First-principles data

Within optB86b-vdW, fluorite-type PtAl2 is found to have a DOS near EF (about ±0.4 eV) of 0.388 states/eV per atom.
Within HSE06, a thin (110)-oriented layer of ThSb (approximately 11 Å thick, with La on the outermost Th sites) is found to have a DOS near EF (about ±0.2 eV) of 0.589 states/eV per atom.
Within PBEsol+DMFT, MnPdO4 (space group C2/m, No. 12) (remark: not the ground state) is found to have a largest lasting magnetic moment of any d shell in the paramagnetic regime of 2.944 μB and a largest instantaneous d-electron local moment of 3.146 μB.
Within r2SCAN, the (110) YRhSb surface (space group F-43m, No. 216) (6.9 Å slab) is found to have an average nearest-neighbor distance of 2.684 Å, a separation of the film's two opposite outermost atomic planes of 4.628 Å and a minimum interatomic distance of 2.670 Å.
Within HSE06, the (110) KBr3 surface (space group P-1, No. 2) (10.9 Å slab) is found to have a conduction band minimum below the vacuum level of 4.3 eV.
Within LDA, Sc5Ga2Sn (space group Fmmm, No. 69) is found to have a DOS near EF (about ±0.4 eV) of 1.141 states/eV per atom.
the (10-10) ordered PbSn2S1.5Se1.5 surface (space group P-3m1, No. 164) (10.8 Å slab) was studied in r²SCAN+rVV10, where its E_surf equals 0.4 J m⁻².
Within HSE06, the (101) V3B2 surface (space group P4/mbm, No. 127) (6.6 Å slab) is found to have a DOS near EF (about ±0.2 eV) of 0.377 states/eV per atom.